First-principles data

Calculations on an isolated HF molecule on free-standing graphene with a di-vacancy rimmed by 4 substitutional N atoms with HSE06-D3(BJ) on r²SCAN+rVV10 geometries (remark: r2SCAN+rVV10 missed its lab check on the few such cases measured; partly strain, at r2SCAN+rVV10's lattice constant) yield a permeation transition-state energy relative to the gas phase of 3.60 eV and a permeation barrier from the physisorbed state of 4.19 eV.
With rev-vdW-DF2 on r²SCAN+rVV10 geometries, we obtain for one He atom on free-standing monolayer 1H-MoS2 with a vacancy of one Mo and all its six S neighbours (remark: r2SCAN+rVV10 missed its lab check on the few such cases measured; the empty opening is metastable; partly strain, at r2SCAN+rVV10's lattice constant) a permeation transition-state energy relative to the gas phase of 0.46 eV and a permeation barrier from the physisorbed state of 0.49 eV.
With rev-vdW-DF2 on r²SCAN+rVV10 geometries, we obtain for one Ar atom on free-standing monolayer 1H-WS2 with a vacancy of one W and three of its S neighbours (cut from the upper face) (remark: r2SCAN+rVV10 missed its lab check on the few such cases measured; the defect has reconstructed, with an atom moved to another site; partly strain, at r2SCAN+rVV10's lattice constant) a permeation transition-state energy relative to the gas phase of 3.89 eV, a permeation barrier measured from the upper-side physisorbed state of 4.04 eV and an energy needed to climb from the intrapore minimum to the highest point on the way through of 4.03 eV.
Calculations on one NO molecule on free-standing monolayer H-phase MoS₂ with a seven-atom vacancy of one Mo and its six S neighbours with RPBE-D3(0) on r²SCAN+rVV10 geometries (remark: r2SCAN+rVV10 missed its lab check on the few such cases measured; the empty opening is metastable; one such state, which may not be the lowest) yield a dissociative chemisorption energy relative to the free gas molecule of -7.50 eV.
Calculations on one Ne atom on a free-standing trigonal prismatic (1H) WSe₂ monolayer with one top-plane Se atom removed with RPBE-D3(0) on r²SCAN+rVV10 geometries (remark: r2SCAN+rVV10 missed its lab check on the few such cases measured; new bonds form within the sheet) yield an energy in the potential well inside the pore with respect to the isolated gas species of 2.99 eV.